Computed values

Task: estimate the DFT-r2SCAN result for Ru₃Ni₂Hf₃B₂ (P2/m).
Answer: energy of formation -0.70 eV/atom

Task: estimate the DFT-r2SCAN result for EuCN₂ (Pnma).
Answer: energy of formation -0.93 eV/atom